Computed values

Formula; Symmetry; System; Functional; Result
SnCuAgY; #216; -; MACE-MPA-0 (machine-learned potential); formation energy per atom -0.35 eV atom⁻¹
HgZn5Se3Te3; #156; +4.5% shear strain between [11-20] and [1-100]; B3LYP; calculated Eg 1.33 eV